Relaxed structures from a DFT study of a Ga vacancy near the interface of Si3N4 on the polar faces of Al0.25Ga0.75N

They can include metastable forms and reference structures, such as a clean host or a free molecule. Learned potentials proposed many of the starting structures, and made any amorphous part.

A periodic cell (Al40Ga109H42N292Si100, charge -3), relaxed in HSE06:
583
Lattice="11.0371 11.4701 0 -11.9201 11.4701 0 -0.3003 -0.2072 23.7841" pbc="T T T"
H 7.377 10.312 0.022
H -4.246 10.375 0.037
N 9.704 12.706 0.43
N 0.032 6.66 0.527
N -1.724 12.673 0.477
N -0.405 18.077 0.537
N -2.312 4.424 0.673
N -2.755 15.875 0.684
N 0.728 3.574 0.821
N -0.916 9.697 0.836
N -7.063 10.949 0.754
N 4.31 11.077 0.77
N -4.955 13.45 0.83
N 6.539 13.451 0.795
N 3.389 14.179 0.834
N 0.305 14.987 0.839
N -5.838 16.506 0.772
N 5.648 16.484 0.768
N 1.687 20.324 0.796
N -1.399 21.089 0.76
N -3.18 7.385 0.924
N -6.238 8 0.941
N 5.253 8.055 0.925
N 2.119 8.929 0.857
N -8.089 14.316 0.864
N -3.625 18.827 0.926
N 3.081 5.86 0.992
N -4.007 10.432 1.016
N 7.506 10.429 1.014
N 1.195 11.898 0.965
N 2.659 17.253 0.962
N -10.454 11.857 1.186
Ga 8.292 13.978 1.24
Al 0.35 1.74 1.324
Ga -1.35 7.874 1.335
Al -2.247 10.975 1.322
Al 9.314 10.982 1.318
Ga -3.22 13.965 1.262
Ga -1.791 19.305 1.346
Al 0.371 21.589 1.341
Ga -0.531 4.894 1.401
Ga -3.649 5.587 1.443
Ga 1.774 7.08 1.393
Al 0.832 10.204 1.435
Ga -5.474 11.74 1.439
Ga 6.119 11.739 1.418
Ga 2.925 12.362 1.442
Al -0.047 13.15 1.364
Ga -6.309 14.631 1.421
Ga 5.244 14.657 1.405
Ga -0.979 16.334 1.4
Ga -4.111 17.031 1.449
Ga 1.354 18.511 1.379
Ga 2.594 4.106 1.462
Al 4.758 6.271 1.461
Ga 7.002 8.639 1.548
Ga -4.518 8.652 1.54
Ga 3.904 9.329 1.502
Ga -7.596 9.357 1.504
Ga 2.132 15.555 1.467
Al 4.318 17.729 1.466
Ga -10.096 11.957 3.116
N 0.316 1.853 3.231
N -2.249 10.944 3.243
N 9.253 10.948 3.234
N -0.525 4.88 3.313
N -1.382 7.858 3.298
N 0.861 10.09 3.341
N -0.086 13.229 3.281
N -3.131 13.99 3.268
N 8.344 13.991 3.252
N -0.959 16.314 3.314
N -1.819 19.309 3.3
N 0.429 21.458 3.258
N 2.567 4.096 3.421
N -3.656 5.552 3.369
N 4.832 6.345 3.387
N 1.722 7.141 3.39
N -7.582 9.303 3.434
N 3.901 9.33 3.428
N -5.39 11.675 3.395
N 6.097 11.674 3.369
N 3.057 12.424 3.389
N -6.253 14.81 3.383
N 5.219 14.789 3.363
N 2.132 15.514 3.414
N -4.094 17.024 3.376
N 4.383 17.785 3.387
N 1.299 18.559 3.376
N -4.532 8.615 3.457
N 6.958 8.625 3.458
N -8.425 12.442 3.699
Ga -1.333 1.255 3.939
Ga -2.27 4.29 3.945
Al 3.038 5.844 3.919
Ga -0.938 9.659 3.934
Ga 1.245 11.926 3.921
Ga -1.833 12.717 3.945
Ga -4.948 13.483 3.928
Ga 6.569 13.484 3.926
Al 2.601 17.293 3.926
Ga -1.321 21.141 3.922
Ga 0.815 3.532 3.973
Ga -0.04 6.622 3.999
Ga -3.155 7.351 3.974
Al -6.271 8.083 4.012
Al 5.225 8.085 4.018
Al 2.139 8.868 4.006
Ga -4.039 10.444 3.967
Ga 7.486 10.444 3.965
Ga 4.359 11.146 4.035
Ga -7.162 11.153 4.03
Ga -8.038 14.22 3.977
Ga 3.465 14.224 3.994
Ga 0.355 14.994 3.969
Ga -2.725 15.759 3.955
Al -5.834 16.527 3.983
Al 5.649 16.525 3.978
Ga -0.471 18.084 3.99
Ga -3.582 18.816 3.979
Al 1.7 20.328 3.994
N -1.388 1.239 5.896
N 0.772 3.563 5.935
N -2.228 4.307 5.904
N 3 5.87 5.857
N -3.142 7.363 5.918
N -6.281 8.117 5.9
N 5.199 8.142 5.9
N -9.312 8.84 5.905
N 2.168 8.868 5.91
N -0.938 9.658 5.89
N -4.044 10.454 5.93
N 7.431 10.462 5.923
N 1.256 11.939 5.898
N -1.82 12.702 5.903
N -4.929 13.433 5.915
N 6.546 13.431 5.904
N 3.455 14.221 5.938
N 0.333 15.016 5.928
N -2.666 15.774 5.91
N -5.803 16.531 5.873
N 5.669 16.509 5.867
N 2.559 17.306 5.858
N -0.472 18.026 5.947
N -3.581 18.835 5.92
N -1.384 21.116 5.879
N -0.033 6.572 5.954
N -7.076 11.1 6.021
N 4.375 11.136 5.99
N -10.259 11.924 6.044
N -8.013 14.277 5.962
Ga -8.495 12.432 6.414
Ga 0.409 1.727 6.544
Ga -2.708 2.5 6.507
Ga 2.571 4.061 6.52
Al -0.493 4.806 6.524
Ga -3.601 5.561 6.495
Ga -6.703 6.321 6.513
Ga 4.775 6.326 6.512
Al 1.723 7.104 6.491
Ga -1.368 7.88 6.534
Ga -4.507 8.649 6.5
Ga 6.986 8.652 6.5
Al -7.584 9.368 6.521
Al 3.901 9.37 6.524
Ga -10.636 10.175 6.533
Ga 0.832 10.153 6.549
Ga -2.269 10.92 6.543
Ga 9.233 10.925 6.531
Al -5.376 11.681 6.531
Al 6.117 11.686 6.528
Ga -3.165 13.971 6.511
Ga -6.256 14.737 6.533
Ga 5.231 14.728 6.532
Ga 2.128 15.523 6.523
Al -0.938 16.277 6.524
Ga -4.044 17.036 6.499
Al 1.282 18.57 6.489
Ga -1.8 19.354 6.526
Ga 3.016 12.436 6.564
Ga -0.058 13.212 6.558
N -0.493 4.805 8.427
N -3.652 5.556 8.437
N 1.725 7.106 8.387
N -7.556 9.318 8.422
N 3.926 9.334 8.419
N -5.367 11.689 8.446
N 6.098 11.689 8.438
N -0.927 16.261 8.425
N -4.088 17.029 8.441
N 1.286 18.556 8.386
N -2.726 2.508 8.457
N 2.607 4.024 8.495
N -6.651 6.312 8.48
N 4.83 6.324 8.481
N -1.374 7.918 8.481
N -4.531 8.626 8.453
N 6.949 8.631 8.452
N -10.636 10.165 8.549
N 0.848 10.196 8.527
N -2.262 10.918 8.501
N 9.215 10.918 8.496
N -8.476 12.483 8.513
N 2.984 12.472 8.531
N -0.022 13.172 8.534
N -3.156 13.976 8.461
N -6.275 14.765 8.504
N 5.189 14.754 8.496
N 2.171 15.475 8.488
N -1.816 19.379 8.477
N 0.399 1.727 8.56
Ga -2.279 4.313 9.026
Al -5.371 5.034 9.048
Ga -0.039 6.609 9.023
Ga -3.167 7.362 9.013
Al -6.257 8.091 9.024
Al 5.228 8.093 9.026
Ga -7.178 11.149 9.025
Ga -2.721 15.783 9.026
Al -5.811 16.507 9.048
Ga -0.479 18.077 9.021
Ga -3.602 18.833 9.013
Ga -1.386 1.242 9.104
Ga 0.843 3.522 9.126
Ga 3.023 5.818 9.087
Ga -9.325 8.857 9.105
Ga 2.156 8.862 9.107
Ga -4.052 10.411 9.08
Ga 7.437 10.412 9.078
Ga 4.316 11.136 9.062
Al -10.188 11.931 9.095
Ga -1.833 12.709 9.107
Ga -4.939 13.471 9.086
Ga 6.543 13.472 9.088
Al -8.022 14.221 9.072
Al 3.458 14.229 9.101
Ga 0.402 14.989 9.128
Ga 2.581 17.286 9.087
Ga -0.919 9.698 9.189
Al 1.278 11.927 9.167
Ga -1.353 21.165 9.185
N -5.349 4.999 10.946
N -3.135 7.38 10.926
N -6.264 8.08 10.918
N 5.214 8.09 10.918
N -5.789 16.478 10.947
N -3.576 18.854 10.927
N -2.283 4.314 10.956
N 2.966 5.851 11.04
N -0.018 6.646 10.952
N -4.044 10.407 11.05
N 7.431 10.412 11.049
N -7.208 11.042 10.99
N 4.267 11.049 11.007
N -8.016 14.246 10.993
N 3.461 14.235 11.004
N -2.724 15.785 10.955
N 2.523 17.31 11.04
N -0.46 18.112 10.951
N -1.415 1.295 11.057
N 0.821 3.507 11.134
N -9.297 8.8 11.084
N 2.179 8.811 11.08
N -10.225 11.924 11.071
N 1.248 11.925 11.094
N -1.851 12.767 11.055
N -4.88 13.451 11.066
N 6.596 13.451 11.065
N 0.378 14.968 11.13
N -0.92 9.757 11.214
N -1.366 21.225 11.217
Ga -0.508 4.866 11.521
Ga -0.953 16.338 11.522
Al 0.363 1.708 11.619
Al -2.69 2.578 11.575
Ga -3.616 5.619 11.579
Ga -6.696 6.271 11.553
Ga 4.784 6.274 11.553
Ga -1.381 7.901 11.601
Ga -4.496 8.595 11.561
Ga 6.986 8.597 11.562
Al -7.551 9.267 11.587
Al 3.928 9.266 11.598
Ga -5.459 11.634 11.579
Ga 6.028 11.638 11.591
Al -0.089 13.181 11.644
Al -3.136 14.05 11.574
Ga -6.253 14.701 11.614
Ga 5.229 14.7 11.624
Ga -4.058 17.092 11.578
Ga -1.82 19.374 11.602
Al 1.669 7.074 11.673
Ga 9.136 11.028 11.745
Ga -8.437 12.439 11.665
Ga 3.037 12.438 11.702
Al 1.227 18.544 11.675
Ga 2.606 4.059 11.77
Ga -10.53 10.128 11.84
Ga -2.35 11.028 11.751
Ga 2.161 15.53 11.778
Ga 0.941 10.119 11.863
H 0.243 1.515 13.204
H -0.2 12.982 13.223
H -8.149 12.607 13.266
H 3.278 12.593 13.288
N -2.541 2.945 13.385
N -4.505 8.27 13.45
N -5.828 11.477 13.414
N 5.654 11.493 13.426
N -2.977 14.416 13.382
N -0.685 5.201 13.453
N -3.403 5.765 13.497
N -6.472 6.098 13.454
N 5.007 6.104 13.454
N 1.385 7.16 13.548
N -1.495 7.812 13.495
N 6.975 8.275 13.453
N -1.126 16.667 13.453
N -3.845 17.237 13.496
N 0.945 18.621 13.55
N -1.935 19.279 13.498
N -7.425 8.682 13.552
N 4.053 8.688 13.555
N 2.945 4.284 13.653
N -6.355 14.611 13.724
N 5.126 14.607 13.733
N 2.503 15.745 13.659
N -9.907 9.829 13.812
N 1.571 9.834 13.818
N -2.905 11.475 13.807
N 8.574 11.476 13.813
H -0.019 4.535 13.872
Si -2.326 4.564 13.928
H -7.217 9.616 13.938
H 4.259 9.62 13.945
H -5.385 14.858 13.944
H 6.097 14.861 13.946
Si -2.769 16.034 13.926
H -0.462 16.002 13.875
Si -3.09 7.407 14.006
Si -5.997 7.611 14.038
Si 5.484 7.612 14.04
Si -3.53 18.877 14.006
Si -0.221 6.84 14.112
Si -0.661 18.307 14.114
Si -7.374 16.12 14.208
Si 4.103 16.12 14.214
H 0.45 2.649 14.293
Si 2.378 8.348 14.313
H 0.004 14.12 14.303
Si 1.937 19.816 14.31
H -2.167 10.983 14.359
H 9.315 10.983 14.36
Si -6.339 12.812 14.428
Si -4.532 11.197 14.483
Si 6.953 11.196 14.49
Si 5.164 12.822 14.452
Si -3.09 13.195 14.563
Si 8.398 13.195 14.566
N 0.553 3.388 15
N 0.109 14.857 15.01
Si 2.172 3.906 15.117
Si -10.584 10.599 15.105
Si 0.896 10.606 15.113
N -4.673 12.861 15.13
Si 1.728 15.374 15.125
N 6.817 12.862 15.151
N -10.399 12.271 15.371
N 1.084 12.277 15.379
N -0.806 10.655 15.534
N -1.25 22.118 15.529
N -2.272 4.316 15.595
N -2.719 15.787 15.594
N -5.796 7.654 15.748
N -3.021 7.853 15.712
N -8.559 14.212 15.698
N 2.924 14.213 15.706
N -3.463 19.322 15.714
N -1.378 1.837 15.764
N 5.682 7.657 15.751
N -4.897 10.183 15.783
N 6.583 10.181 15.787
N -7.271 11.94 15.759
N 4.216 11.944 15.77
N -1.824 13.307 15.757
N -0.392 6.79 15.864
N -7.228 16.307 15.94
N 4.252 16.306 15.946
N -0.836 18.254 15.866
Si -0.858 3.457 16.02
N -8.679 8.04 16.002
N 2.802 8.05 16.005
Si -1.311 14.926 16.025
Si -0.098 0.805 16.133
Si -0.542 12.283 16.133
Si -8.902 12.65 16.135
Si 2.58 12.653 16.144
H -2.428 5.107 16.204
N 1.941 5.255 16.247
H -2.882 16.576 16.203
Si -4.452 8.594 16.284
Si 7.029 8.59 16.289
N 1.496 16.721 16.253
Si -1.677 7.584 16.747
Si -7.113 7.933 16.741
Si 4.366 7.928 16.747
N -10.201 10.017 16.744
N 1.281 10.027 16.751
Si -6.216 10.875 16.777
Si 5.266 10.868 16.778
Si -7.392 14.814 16.83
Si 4.085 14.817 16.841
Si -2.12 19.05 16.75
H -5.501 13.534 16.932
H 5.965 13.529 16.924
Si 0.488 5.751 17.003
Si 0.042 17.219 17.007
Si 3.433 5.39 17.055
Si 2.99 16.868 17.055
Si -0.812 21.667 17.149
Si -0.369 10.208 17.155
Si -8.976 9.159 17.446
Si 2.505 9.163 17.446
N -7.247 9.577 17.364
N 4.238 9.577 17.374
N -0.41 4.212 17.462
N -0.857 15.681 17.465
N -6.241 13.835 17.568
N 5.24 13.833 17.578
H -4.659 6.047 17.689
H -5.107 17.518 17.695
N -1.184 8.919 17.783
N -9.345 12.825 17.775
N 2.147 12.831 17.788
N -1.626 20.383 17.787
N -0.151 0.311 17.854
N -2.072 6.429 17.94
N 4.048 6.701 17.948
N -0.584 11.798 17.858
N -2.521 17.899 17.944
N 3.606 18.174 17.946
N -4.403 8.773 17.994
N 7.075 8.773 18.002
N -5.111 11.599 18.033
N 6.396 11.596 18.031
N 3.489 4.001 18.052
N 3.046 15.478 18.057
H -9.88 12.081 18.194
H 1.586 12.097 18.192
N 0.606 6.752 18.431
N 0.158 18.217 18.436
H 8.319 13.613 18.491
Si -3.543 5.996 18.65
Si -4.129 10.374 18.722
Si 7.363 10.365 18.729
Si -3.992 17.462 18.655
H -3.268 13.641 18.812
Si -9.218 14.181 18.802
Si 2.231 14.203 18.8
Si -1.415 3.893 18.904
Si -1.864 15.364 18.903
N -1.824 2.211 18.965
Si -6.084 12.767 19.022
Si 5.454 12.757 19.012
N -2.27 13.688 18.973
N -3.12 4.432 19.2
Si -0.902 6.511 19.227
N -9.376 8.843 19.179
N 2.108 8.849 19.18
N -3.563 15.906 19.212
Si -1.353 17.986 19.231
Si -1.112 0.687 19.279
N -2.507 10.683 19.334
N 8.973 10.674 19.346
Si -1.56 12.16 19.276
Si -1.383 9.302 19.483
Si -1.813 20.77 19.489
Si -4.975 8.13 19.564
Si 6.495 8.128 19.567
Si 4.277 6.266 19.673
Si 3.833 17.756 19.669
Si 1.604 7.267 19.784
N -6.953 11.376 19.809
N 4.532 11.409 19.806
N 0.86 14.502 19.827
Si 1.158 18.737 19.787
N 1.362 3.029 19.858
N -0.527 4.972 19.92
N -8.005 13.699 19.899
N -0.986 16.451 19.927
N 3.38 13.764 19.972
N -6.501 16.362 20.016
N 4.978 16.376 20.019
N 2.566 5.866 20.119
N -3.978 6.863 20.093
N -6.581 7.922 20.11
N 4.889 7.924 20.114
N 2.119 17.332 20.121
N -4.428 18.336 20.097
N -1.581 7.775 20.16
N -4.82 9.747 20.159
N 6.629 9.757 20.162
N -5.491 13.95 20.222
N 5.956 13.96 20.221
N -2.03 19.247 20.167
Si -4.374 4.062 20.297
Si -4.819 15.529 20.308
N -0.032 9.897 20.423
Si -9.748 10.064 20.433
Si 1.713 10.066 20.419
N -9.778 11.793 20.368
N 1.693 11.794 20.356
N -0.465 21.362 20.43
Si 1.148 4.657 20.475
Si 0.681 16.13 20.471
Si 4.776 9.741 20.649
Si -7.013 14.813 20.629
Si 4.453 14.841 20.613
Si -6.698 9.746 20.66
Si -8.137 12.174 20.694
Si 3.326 12.203 20.655
Si 1.133 1.592 20.936
H -0.389 10.71 20.941
Si 0.68 13.071 20.911
H -0.824 22.173 20.949
N -0.497 0.941 20.988
N -0.932 12.4 21.003
Si -2.782 7.375 21.318
H 0.146 8.222 21.336
Si -3.234 18.844 21.321
N 0.696 7.367 21.388
N 0.246 18.824 21.394
H -0.292 19.688 21.351
N -8.338 9.882 21.517
N 3.134 9.893 21.512
Si -4.223 10.086 21.77
Si 7.252 10.099 21.76
N -4.136 4.33 22.031
N -3.542 11.744 22.019
N 7.914 11.754 21.986
N -4.584 15.799 22.041
N 0.78 4.835 22.175
N -1.929 6.03 22.2
N -3.266 8.742 22.166
N 8.189 8.749 22.159
N -5.937 10.153 22.217
N 5.523 10.15 22.245
N 0.326 16.294 22.181
N -2.382 17.499 22.21
H 7.113 12.292 22.329
N 3.621 12.41 22.33
N -7.425 15.075 22.256
N 4.063 15.111 22.266
Si -1.69 1.274 22.37
N 1.64 2.265 22.43
N -1.381 3.051 22.355
H -6.024 6.131 22.395
H 5.428 6.105 22.382
H -4.349 12.283 22.352
N -7.844 12.394 22.354
Si -2.116 12.722 22.396
N 1.223 13.768 22.395
N -1.816 14.504 22.384
Si -0.163 6.242 22.498
Si -0.616 17.703 22.504
Si -2.522 4.41 22.688
Si -2.978 15.873 22.7
Si 4.05 10.829 22.808
Si -6.193 16.191 22.813
Si 5.318 16.217 22.803
Si 0.37 3.357 22.896
Si -7.411 10.812 22.869
Si 2.976 13.882 22.9
Si -0.081 14.817 22.901
Si -8.502 13.827 23.016
H -1.827 20.836 23.53
H 1.884 8.701 23.622
H -1.264 9.472 23.599
H 1.509 20.082 23.567
H -3.535 7.344 23.699
H -6.526 7.873 23.708
H 4.981 7.888 23.69
H -3.978 18.77 23.701
